| Formula | Symmetry | System | Theory | Remark | Result |
|---|---|---|---|---|---|
| initially bare (110)-oriented rutile GeO₂ after replacement of 8.4 × 10¹⁴ O atoms/cm² with 2 F per atom removed | - | lateral cell area of 1.07 nm² | r²SCAN+rVV10 | sensitive to the slab's thickness | total number of ruptured back bonds in the cell 0 |
| aqueous half-reaction [VO2F2]⁻ + H2O + e⁻ ⇌ [VOF2(OH)2]²⁻ | - | - | ωB97M-V/SMD//B3LYP-D4 with 12 explicit outer waters | the method's mean absolute error on like measurements is 0.19 V | standard reduction potential E° versus the standard hydrogen electrode 0.59 V |
| 4H-SiC (space group P6₃mc) with 1.56% of the Si atoms replaced by S (7.6×10²⁰ cm⁻³) | - | neutral charge state, periodic dopant images, hexagonal site coordinated by 4 C, cell held at the pristine r2SCAN lattice, point symmetry m (Cs), SOC neglected | TASK on r²SCAN geometries | not checked against measurements; another form is close in energy, and other methods may prefer it | zone-folding-corrected conduction-band group velocity relative to the undoped band's, at the Fermi level that one electron per dopant would give 0.99; unfolded conduction-band spectral weight at the Fermi level expected for one electron per dopant 88 %; fraction of conduction-band weight on sulfur at the level one electron per dopant would fill to 2.8 %; projected weight of the undoped conduction band on the atom to be replaced, at the level one electron per dopant would reach 1.1 % |
| hydroxylated m-ZrO₂(1̄11) slab with 4.5 bridge-bonded OH per nm² of surface | - | O atom (bonded to Mo; accepting an H bond from O) of intact adsorbed MoOCl4, areal coverage of 0.75 per square nanometer | r²SCAN ΔSCF on r²SCAN+rVV10 geometries | its lab check passed, but had no case like this; a bond of the surface opens | BE(O 1s) relative to E_vac of the surface prior to adsorption (single-line experimental calibration) 536.24 eV; O 1s relative binding energy (substrate line set to zero) 1.58 eV; O 1s initial-state shift vs. the substrate line 2.16 eV; final-state term of ΔE_B(O 1s) relative to the substrate peak -0.58 eV |
| OZn | - | P-for-O substitution (P(O)), μ_tot(q = +5) = 0 μB, μ_tot(q = +4) = 1 μB, q = +5 in a metastable atomic configuration | DD-r²SCAN | it has rearranged away from the named sites; the same atoms are lower as another defect; one charge is never the lowest (negative U); an unsure charge correction; such values missed their lab check | lattice relaxation energy in charge state +5, starting from the relaxed structure of charge state +4 1.32 eV; Huang–Rhys factor in charge state +5, starting from the geometry of charge state +4 74; ħΩ (charge +5, +5/+4 configuration coordinate) 16 meV; ħΩ (charge +4, +5/+4 configuration coordinate) 18 meV |
| free-standing (010) slab of polar orthorhombic (Pca21) ZrO₂ with 6 cation layers | - | La-doped in the second cation plane, 2 Zr replaced and 1 O removed per 2×1 cell of 54 Å², no adsorbates, polar axis c | r²SCAN+rVV10 | not checked against measurements | mean effective co-ordination number of lanthanum 7.0; avg. bond length (La) 2.430 Å; average Bader charge on the lanthanum atoms 2.16 e; d_min(La–La) 3.63 Å; minimum distance r_min from La to the O vacancy site 2.22 Å; mean bond-vector change far from the dopant atoms 0.04 Å |
| elementary step NH₂NH* + * → NH₂* + NH* on Ir(100) | - | - | r²SCAN+rVV10//rev-vdW-DF2 | not checked against measurements | ΔE_rxn (species adsorbed separately) -1.69 eV |
| monoclinic Ga₂O₃ | - | Sb-for-Ga substitution (Sb(Ga)), Ga site with 6 O ligands, mean bond length 2.00 Å, net spin moment 1 μB when the charge is +1 and 0 μB when it is 0 | hybrid DFT (HSE06) | one charge is never the lowest (negative U); the host also self-traps holes; such barriers missed their lab check, and real ones can be far lower | classical hole capture barrier at charge 0 from the configuration coordinate diagram 1.09 eV; ΔE_b for h⁺ capture (Marcus), initial charge state 0 1.08 eV |
| monoclinic HfO₂ | - | Cu–Ca defect pair (Cuᵢ–Ca(Hf)), charge 0, spin 1/2, about C1 symmetry, nucleus: Hf with 7 O at 2.05 to 2.22 Å and 1 Cu at 2.58 Å, 2.58 Å from the atom with the most spin | DD-PBE0 on HSE06 geometries | hardly checked against measurements for such a metal; the isotropic part lacks core polarization | A_iso(¹⁷⁷Hf) -5.13 MHz; axial part (A∥ − A_iso)/2 of the ¹⁷⁷Hf hyperfine tensor -0.29 MHz |
| HfN | Fm3̄m | isolated [110] nanowire with a diameter of 1.28 nm, made, periodic Hf₁₈N₁₈ cell of 36 atoms, competing spin-polarized solution, site moments reaching 0.43 μ_B and adding up to 0.41 μ_B per cell | DFT (r2SCAN) | magnetic here, unlike the bulk, perhaps spuriously | energy per 36-atom cell relative to the spin state with moments of up to 0.43 μB summing to 0.41 μB 0.00 eV |
| clean Co(0001) surface | - | C atom (bonded to 3 H and C; one of 2 alike) of intact adsorbed acetone, areal coverage of 1.19 per square nanometer | RPBE ΔSCF on r²SCAN+rVV10 geometries | - | C 1s core-level binding energy relative to E_F (calibrated against one experimental peak) 284.51 eV |
| sphalerite (SZn) | - | Ru-for-Zn substitution (Ru(Zn)) | DD-RSH-CAM | - | d_min(Ru–S), q = +2 2.23 Å; Ru dopant offset from the lattice site at q = +2 0.05 Å; d_min(Ru–S), q = +1 2.27 Å; Ru dopant offset from the lattice site at q = +1 0.12 Å; d_min(Ru–S), q = 0 2.41 Å; Ru dopant offset from the lattice site at q = 0 0.02 Å |
| NiCp(NO) adsorbed on Si-terminated NiSi2(111) precovered with 15.6 Ni per nm² | - | 1.15 nm² cell | RPBE//rev-vdW-DF2 | the same calculation in rev-vdW-DF2 missed its lab check on clean surfaces | ΔE_ads (negative for stable adsorption) -0.86 eV |
| HCHO on O-precovered Ru(0001) (11.8 O/nm²) | - | simulation cell of 1.02 nm² in the surface plane | r²SCAN+rVV10//rev-vdW-DF2 | the same calculation in rev-vdW-DF2 missed its lab check on clean surfaces | ΔE_ads (negative for stable adsorption) -0.78 eV; ΔΔE_ads vs. clean surface (positive = weaker binding) 0.83 eV |
| product complex of the vapor-phase ligand redistribution Ta(CH₃)₃Cl₂ + AlCl₃ → Ta(CH₃)₂Cl₃ + Al(CH₃)Cl₂ | - | spin multiplicity 1 | ωB97M-V//ωB97X-D3(BJ) | not checked against measurements | H − H(separated reactants) at 298 K -83.6 kJ/mol |
| amorphous In-Ga-Zn oxide (In:Ga:Zn = 2:3:1) | - | O atom (bonded to 1 In and 2 Ga at 1.86 to 2.17 Å), defect-free, quenched sample 6 | LAK on r²SCAN geometries | such values missed their lab check; a learned potential made the glass; the sign means little, as η is near 1 | NQCC C_Q for ¹⁷O 5.21 MHz |